With PET-MAD-S 1.6 (machine-learned potential), we obtain for RhTaO4 (I41md, tetragonal) a κl,avg (300 K) of 15.49 W/(m·K), a κL (⊥ c, 300 K) of 14.27 W/(m·K), a c-axis lattice thermal conductivity at 300 K of 17.94 W/(m·K) and a directionally averaged lattice thermal conductivity at 300 K without isotope scattering of 15.51 W/(m·K). With HSE06+D3(BJ), we obtain for SnMoS4 (Pm, monoclinic) an average DOS within approximately ±0.2 eV of the Fermi level of 0.248 states/eV per atom. Calculations on W2RhNi (Pmm2, orthorhombic) with optB88-vdW yield a calculated band gap of 0.00 eV. With HSE06 hybrid DFT, we obtain for β-ZrSi (Cmcm) (+2.4% uniaxial strain along [010]) (remark: without LO-TO splitting) a maximum zone-center phonon frequency (no LO-TO splitting) of 399 1/cm.